First-principles data

PBEsol run on cobalt (Co) (P63/mmc, No. 194), stretched along [10-10], otherwise unconstrained (remark: past the first instability in PBEsol) finished: smallest cobalt–cobalt separation at maximum stress between atoms that were neighbours at zero strain = 2.38 Å, longest Co–Co bond length at peak stress (bonds as defined in the unstrained crystal) = 2.86 Å